First-principles data

single F atom inserted into amorphous Cu50Ta50, 1 cell, minimum-energy site, neighbor distances d(Ta) = 2.11, 2.15, 2.24, 2.57 Å, excl. ZPE; RPBE on rescaled r2SCAN geometries (remark: not checked against measurements; a learned potential made the glass); solution energy at the most stable site (per atom, from F2 gas): -2.17 eV
an extra C atom in amorphous Ti42C17N41, in one cell, at the most stable site, with nearby atoms C 1.32, Ti 2.12, Ti 2.13, Ti 2.14, Ti 2.29 Å away, without zero-point energy; r2SCAN (remark: not checked against measurements; a most stable site has a host atom moved to another place, and a lower one may have been missed; a learned potential made the glass); solution energy at the most stable site (per atom, from diamond): 0.37 eV